Calculated properties

monoclinic copper germanium sulfide (Cc, No. 9) by GGA-PBEsol => atomic volume 18.1 A^3/atom
LaYSi2O7 (C2, No. 5) by MACE-MPA-0 (machine-learned potential) => G_VRH 46.72 GPa, E_VRH 124.1 GPa, ω_max(Γ) of the simulation cell 982.3 cm^-1, ν_VRH 0.329, polycrystalline longitudinal sound velocity 6.568 km/s, S-wave velocity of the polycrystalline material 3.319 km/s